* fourth transition state in the aqueous oxidation of the Al-P bond of AlCl2(H2O)-PH2 (a cluster model of AlP) by H2O2, 3 further explicit waters, etchant at 1 mol/L, multistep oxidation; at this point: P-O forms, Al-P breaks, O-O breaks and 2 H transfers: B3LYP-D4/C-PCM Al-P distance (bond to the leaving group) 2.819 Å, magnitude of the imaginary frequency 537 cm-1
* amorphous In-Zn oxide (In:Zn = 1:5), Zn atom (bonded to 4 O; 2.84 Å from the defect) at interstitial H (charge -1; as a hydroxyl; nearest metals Zn at 2.3 Å, Zn at 2.5 Å, Zn at 2.5 Å, Zn at 2.5 Å and In at 2.8 Å): DFT (r2SCAN) (remark: not checked against measurements; a learned potential made the glass; it may ionize in a larger cell; metals trap two of the electrons, and in HSE06 such forms are almost never as stable as charge +1; includes a lasting rearrangement of the glass; without the cell's charged background, about 0.2 eV higher per unit of positive charge; with the core hole its sign may differ) initial-state Zn 1s binding-energy shift (relative to its element's mean in the defect-free film) 0.02 eV, initial-state Zn 1s binding-energy shift (relative to the same atom without the defect) -0.09 eV